## BaMg2AuGa in I4mm
r²SCAN results
imaginary part of the interband dielectric function at 3 eV: 6.6
imaginary part of the interband dielectric function at 5 eV: 5.2

## Ca3YV4O12 in Pm
r2SCAN+U results
yttrium 4d occupation number per atom: 1.1
occupied Y 4d band center relative to the Fermi level: -4.98 eV
vanadium 3d occupation number per atom: 3.0
occupied V 3d band center relative to the Fermi level: -4.04 eV
oxygen 2p occupation number per atom: 5.0
occupied O 2p band center relative to the Fermi level: -4.46 eV

## InCa2Si in P2_1/m
r²SCAN results
CIELAB lightness: 73
a* value: 2
b*: 1
metric chroma C*ab: 2

## NiTa2Si in Amm2
r²SCAN results
bare Drude plasma energy: 3.88 eV
minimum principal-axis bare plasma energy ħω_p,min: 3.36 eV
position of the lowest plasmon resonance: 19.87 eV
solar absorptance of an opaque sample: 45 %
VLT (10 nm film): 25 %
energy width ΔE of the hyperbolic window: 0.00 eV

## BiPd9La2 in P4/mmm
r²SCAN results
ρ × λ (worst axis): 53.1 ×10⁻¹⁶ Ω m²

## C14H17ClN2 in P-1
r2SCAN+rVV10 shifted to the HSE06 gap results
n (λ = 589 nm, E at 24° to b): 1.73
n (λ = 589 nm, E at 39° to c): 1.75
refractive index at 589 nm in a direction 51° from the a axis: 1.89

## LuBa2S3Br in P4/nmm
HSE results
computed lowest direct bandgap: 3.56 eV
computed Eg (with SOC): 3.31 eV

## InSe2H in Pc
r2SCAN+rVV10 results
size of the H NMR quadrupolar coupling CQ: 0.107 MHz
H NQR frequency ν_NQR (highest line): 0.083 MHz

## In2CaAs2O7 in R32
r²SCAN results
size of the In NMR quadrupolar coupling CQ: 138 MHz
In NQR frequency ν_NQR (highest line): 23.0 MHz
principal EFG component Vzz at the As site: -24.7 ×10²¹ V/m²
asymmetry parameter η of the As EFG tensor: 0.00
size of the As NMR quadrupolar coupling CQ: 186 MHz
As NQR frequency ν_NQR (highest line): 92.9 MHz

## CrO2Cl2 in P2_1
r2SCAN+rVV10 results
electron DOS effective mass: 8.1 m_e
effective DOS Nc (T = 300 K): 5.8e+20 cm⁻³
energy separation between the two lowest conduction bands: 0.00 eV
effective mass of holes: 8.8 m_e
mdh*: 15 m_e
effective density of states in the valence band at 300 K: 1.5e+21 cm⁻³

## CoSnF4 in P-1
r2SCAN+U results
mean Bader charge on cobalt atoms: 1.56 e
mean Bader charge on tin atoms: 1.62 e
mean Bader charge on fluorine atoms: -0.79 e

## Ba3In7Ga4 in C2/m
r²SCAN results
average atomic basin volume of barium from Bader analysis: 27.7 Å³
average atomic basin volume of indium from Bader analysis: 28.5 Å³
average atomic basin volume of gallium from Bader analysis: 25.3 Å³